DFT results

ZnCd4SeTe4 [R3m] was studied in SevenNet-l3i5 (machine-learned potential), where its bulk modulus equals 37 GPa.